Calculated properties

With PBEsol, we obtain for MnPt2Sb (space group I4/mmm) a formation energy of -0.20 eV per atom.